Calculated properties

[rev-vdW-DF2] α-cristobalite SiO2(101) with 4.9 single silanols per nm², band of the rock of CH3 bonded to C (mixed with the rock of CH2 bonded to C and O; the highest in wavenumber of 3 such; 3 modes per cell) at the reacting site after the step O-H* + Hf(OEt)4 → O-Hf(OEt)3* + EtOH, 1.6 nm² cell (remark: not checked against measurements; the product may have lower forms): infrared intensity (per cell, field normal to the surface) = 26 km/mol